Computed values

- Ir5Nb4Hf [P4/mmm, No. 123]: r2SCAN states at the Fermi level 0.74 per eV per atom
- SnInSe2 [R-3m, No. 166]: r²SCAN+rVV10 (remark: metallic, and in good metals electrons carry most of the heat) bulk over shear modulus 3.05, longitudinal sound speed 3.64 km/s, transverse sound speed 1.74 km/s, mean sound speed 1.95 km/s, Debye temperature 197 K, minimum lattice thermal conductivity 0.45 W/(m K)
- AlFeH3 [Cmcm, No. 63]: r²SCAN+rVV10 hole density of states mass 1.6 m_e, effective density of valence states at 300 K 5.2e+19 per cm³, distance to the next valence band 1.11 eV
- C11H14BrKN4O2Pt [C2/m]: r²SCAN+rVV10 theoretical least direct gap with spin-orbit coupling 2.89 eV
- CaSb3 [C2/m]: r²SCAN+rVV10 electrons per atom (filled shells, Sb 5s) 1.8, band centre from the Fermi level (filled shells, Sb 5s) -9.34 eV, electrons per atom (filled shells, Sb 5p) 3.6, band centre from the Fermi level (filled shells, Sb 5p) -2.91 eV
- PtIr5Hf2 [Pbam, No. 55]: r2SCAN states at Fermi level with spin-orbit coupling 0.52 per eV per atom, cohesive energy with spin-orbit coupling 7.04 eV/atom
- AgTmCaTe3 [P21/m, No. 11]: HSE06 (remark: 4f levels left out) theoretical least direct gap 1.30 eV, theoretical band gap with spin-orbit coupling 1.03 eV, theoretical least direct gap with spin-orbit coupling 1.19 eV
- MoNb4Ge3 [I4/mcm, No. 140]: r2SCAN energy of formation -0.5 eV/atom
- InVTe2O8 [P21/c]: r²SCAN+rVV10 hole density of states mass 7.2 m_e, effective density of valence states at 300 K 4.9e+20 per cm³, distance to the next valence band 0.00 eV
- Rb3AlH6 [Fm-3m]: r2SCAN energy of formation -0.3 eV/atom
- C9H6FNO3S [P-1, No. 2]: r²SCAN+rVV10 electrons per atom (filled shells, C 2p) 2.8, band centre from the valence band top (filled shells, C 2p) -4.41 eV, electrons per atom (filled shells, H 1s) 0.7, band centre from the valence band top (filled shells, H 1s) -5.50 eV, electrons per atom (filled shells, O 2p) 4.5, band centre from the valence band top (filled shells, O 2p) -4.70 eV
- Pm2NdTl3Te6 [C2/m, No. 12]: r²SCAN+rVV10 electron mass (along a) 0.40 m_e, electron mass (along b) 0.40 m_e, electron mass (normal to the ab plane) 3.6 m_e